First-principles data

AsMn₂TeTl (space group P4mm) was studied in a test of r2SCAN's magnetic order (no splitting calculated), where its mean altermagnetic splitting in HSE06 equals 0.000 eV.

F₇KMo₂ (space group C2) was studied in a study of an altermagnet's splitting in HSE06 (with r2SCAN+U's k-mesh correction) (remark: from a coarse k-mesh), where its mean altermagnetic splitting in HSE06 equals 0.008 eV.

Within a study of an altermagnet's splitting in HSE06 (with r2SCAN+rVV10's k-mesh correction), BaFe₂O₅Ra (space group C2) (remark: from a coarse k-mesh) is found to have a mean altermagnetic splitting in HSE06 of 0.057 eV.

CsF₆MnPd (space group P4₁) was studied in a test of r2SCAN+rVV10's magnetic order (no splitting calculated), where its mean altermagnetic splitting in HSE06 equals 0.000 eV.